DFT results

Calculations on AlF3 [R-3m] with PET-MAD-S 1.6 (machine-learned potential) yield a G_VRH of 76.85 GPa, a polycrystalline Young's modulus (Hill) of 192.4 GPa, a C11 of 313.9 GPa, a C12 of 36.88 GPa, a C44 of 50.67 GPa and a Poisson's ratio (Hill) of 0.252.
Calculations on NiFe2Ru [P4/mmm] with PET-OMat-S (machine-learned potential) (remark: doubtful: it relaxed to a cell whose proportions differ from the given one's by over 8%) yield a G_VRH of 52.92 GPa, a polycrystalline Young's modulus (Hill) of 143.2 GPa, a C11 of 195.2 GPa, a C12 of 170.1 GPa, a C13 of 134.2 GPa and a C33 of 201.9 GPa.